DFT results

Calculations on ordered Ti$_{0.5}$Hf$_{0.5}$Mn$_{2}$ (space group #164) with DFT-HSE06 yield a density of states within about 0.4 eV of the Fermi level of 0.619 states/eV per atom. With DFT-r2SCAN, we obtain for Ba2HfBiO6 (space group P21/c) (on the lattice of Sr2HfBiO6) a density of states within about 0.4 eV of the Fermi level of 0.190 states/eV per atom. With DFT (LDA), we obtain for B$_{6}$ScV$_{2}$ (space group #191) a density of states within about 0.4 eV of the Fermi level of 0.312 states/eV per atom. Calculations on Nb₂MoReSe₈ (space group P3m1) (-3% (0001) biaxial strain) with DFT-r2SCAN yield a density of states within about 0.4 eV of the Fermi level of 0.551 states/eV per atom. Calculations on Ge$_{2}$PbSn (space group #26) with DFT-r2SCAN yield a density of states within about 0.4 eV of the Fermi level of 0.099 states/eV per atom. With DFT-PBEsol, we obtain for Cl$_{3}$FeRb (space group #221) (under uniaxial strain of -1.5% in the [001] direction) (remark: doubtful: the average over energy may be far from the value at the Fermi level itself, and can even change the other way) a density of states within about 0.4 eV of the Fermi level of 0.831 states/eV per atom. Calculations on HfNb$_{2}$Pd$_{15}$Si$_{3}$ (space group #65) with DFT-r2SCAN yield a density of states within about 0.4 eV of the Fermi level of 0.592 states/eV per atom. With DFT-PBEsol, we obtain for CsMnFeCl6 (space group P-31m) a density of states within about 0.4 eV of the Fermi level of 0.599 states/eV per atom, a spin polarisation near the Fermi level of -22.86 %, a largest spin moment on one atom of 4.050 μB and an energy relative to the P312 order of -8.622 meV/atom.